zinc-blende carborundum, sodium-for-carbon substitution (Na_C), charge +2, 1 unpaired electron, Na relaxed off the site
functional: HSE06
remark: its small supercell probably lowers the symmetry; from a small supercell, whose images affect the defect strongly; rough, as an atom is too loosely held to be harmonic
k_stretch(Na–Si) for the 2 nearest Si neighbouring Na or its starting site: 8.7 eV/Å²
radial force constant for the 3rd to 4th shortest Na–Si contacts (counting Si atoms neighbouring Na or its unrelaxed site): 4.2 eV/Å²